First-principles data

| crystal | space group | case | functional | workfunction [eV] | experiment |
|---|---|---|---|---|---|
| Cs2Au | I4/mmm | (001) facet | r2SCAN+rVV10 | 2.35 | - |
| Pt2Se3 | R-3m | (0001) facet | r2SCAN+rVV10 | 5.18 | - |
| TaB | Cmcm | (111) facet | r2SCAN meta-GGA | 4.33 | TaB (Cmcm): work function = 2.9 eV |
| SiBAs | Imm2 | (010) facet | r2SCAN meta-GGA | 4.86 | - |
| TaNiB2 | Pnma | (013) surface, no spin | DFT (PBEsol) | 4.90 | - |
| Po3Te2 | R-3m | (11-26) facet | r2SCAN+rVV10 | 4.64 | - |
| Sc3GeTe2 | Immm | (130) facet | r2SCAN+rVV10 | 3.56 | - |
| Sc2Cd2O | Fd-3m | (211) facet | r2SCAN+rVV10 | 3.21 | - |